First-principles data

first intermediate in the H$_{3}$PO$_{4}$-assisted hydrolysis of the Si-N bond of the silicon nitride cluster model SiF$_{3}$-NHSiH$_{3}$ in aqueous solution, 3 further explicit waters, etchant at 1 mol/L, associative path; at this point: adduct | ωB97M-V/SMD//B3LYP-D4 | Wiberg bond index of the newly formed Si–O bond: 0.46
first transition state in the aqueous cleavage of the Si-O bond of Si(OH)-O at a corner of the cage Si4O6, whose other corners bear H (a cluster model of SiO2) by water (helped by H3PO4), 3 further explicit waters, etchant at 1 mol/L, associative path; at this point: Si-O forms | ωB97M-V/SMD//B3LYP-D4 | Wiberg bond order (WBO) of the silicon–oxygen bond to the leaving group: 0.66 | central Si atomic charge (IAO): 1.90 e | IAO charge on the leaving O: -1.00 e | WBI of the forming Si–O bond: 0.15